Zr6WPt (I4/mmm) | HSE06 (remark: without LO-TO splitting) | maximum zone-center phonon frequency (no LO-TO splitting) 211 cm-1
HgSnSe2 (P4/mmm) | PBEsol | cell volume per atom 24 A^3/atom
CaYSeS (R3m) | HSE12s | electronic density of states near the Fermi level (within about 0.2 eV) 0.316 states/eV per atom | mean carrier speed at the Fermi energy 6.731 10⁵ m/s
La2SbTe (R3m) | HSE06 | formation energy -1.6 eV per atom
Sr2PtO4 (Cmmm) | PBEsol (remark: doubtful) | static dielectric constant ε0 11
TiZr3Pd2 (P4mm) | PET-OMat-S (machine-learned potential) | maximum zone-centre vibrational frequency of the computational cell 243.2 cm-1
Zr2VMo (Fm-3m) | MACE-MPA-0 (machine-learned potential) (remark: not the ground state) | polycrystalline shear modulus in the Voigt-Reuss-Hill approximation 22.18 GPa | polycrystalline Young's modulus (Hill) 62.83 GPa | C11 185.7 GPa | C12 95.13 GPa | C44 13.15 GPa | Poisson's ratio (Hill) 0.416
Cd2Al2S2Se3 (P-3m1) | r2SCAN+D3(BJ) (remark: without LO-TO splitting) | maximum zone-center phonon frequency (no LO-TO splitting) 572 cm-1
LiScTe2 (P3m1) | HSE06 | theoretical band-gap energy 1.5 eV
TaTiMo3 (I4mm) | r2SCAN | cell volume per atom 16 A^3/atom
Ag2CdSiSe3Te (Cm), -1.5% biaxial strain in the (100) plane | PET-OMAD-S (machine-learned potential) | energy difference ΔE with respect to the unstrained lattice 2.347 meV atom⁻¹ | average in-plane stress (σxx + σyy)/2 (tensile > 0) -0.925 GPa
YbAgRuSi2 (F222) | PBEsol | cell volume per atom 17 A^3/atom
Zr3Nb3N4 (R32) | PET-OMAD-S (machine-learned potential) | cell volume per atom 13 A^3/atom
La2Zr2O5S2 (I4/mmm), under an applied pressure of 6 GPa | r2SCAN | cell volume per atom 17 A^3/atom
platinum disulphide (R-3m), ε_biax = -2.4% in the (0001) plane | GW (G₀W₀@PBE) | theoretical band-gap energy 1.3 eV [measured: unstrained PtS2 (P-3m1): band gap 0.95 eV (layer-type structure)]
TaNb2Si6 (C222) | r2SCAN | cell volume per atom 15 A^3/atom
TiCu2Pt2 (I4/mmm) | MACE-MPA-0 (machine-learned potential) | cell volume per atom 14 A^3/atom
CaLaPt2As2 (P-3m1) | SevenNet-0 (machine-learned potential) | C44 19.37 GPa | Poisson's ratio (Hill) 0.374 | isotropic aggregate VP 3.369 km s⁻¹ | polycrystalline shear wave velocity 1.512 km s⁻¹ | ΘD (elastic) 180.3 K
TaPtS3Se (P3m1) | r2SCAN+D3(BJ) | cell volume per atom 20 A^3/atom
Zr3VN4 (Pmm2) | SevenNet-0 (machine-learned potential) | formation energy -1.4 eV per atom
Ba4ZnAl (P4/mmm) | PET-OMat-S (machine-learned potential) | polycrystalline shear modulus in the Voigt-Reuss-Hill approximation 9.24 GPa | polycrystalline Young's modulus (Hill) 22.81 GPa | C11 29.79 GPa | C12 12.82 GPa | C13 7.42 GPa | C33 19.16 GPa
Ba2AuO2Cl (R-3m) | PBEsol (remark: doubtful) | directionally averaged hole effective mass (harmonic mean) 3.943 mₑ
Ga2Al3N5 (I4/mmm), under an applied pressure of 2 GPa | r2SCAN | lattice parameter a 2.903 Å | c lattice constant 20.55 Å | calculated density 5.570 g/cm³ | ⟨dNN⟩ 2.031 Å | shortest N nearest-neighbour distance 1.997 Å | distance from nitrogen to the furthest atom in its first coordination sphere 2.076 Å
Ti4MoPd3 (P4/mmm) | HSE06 | formation energy -0.5 eV per atom